DFT results

Sc2SbO2 (space group I4/mmm), Mo substituting for Sb, 1 in 5 by r2SCAN meta-GGA -> mean dopant–neighbour distance over the 20 closest atoms 3.461 Å, lattice volume change on a per-atom basis 2.712 %